Simulation summary

We ran PBEsol on a single Pd atom adsorbed on Mo(100) and found that its nearest-neighbor Mo distance at the saddle point of the minimum-barrier hop is 2.51 angstrom, its height above the topmost atom of the clean surface at the saddle point of the lowest-barrier hop is 1.84 angstrom, its Bader partial charge at the lowest-barrier hop's transition state is -0.53 e and its abs(m_s) of the adatom from Hirshfeld partitioning, saddle point of the lowest-barrier hop is 0.00 μ_B.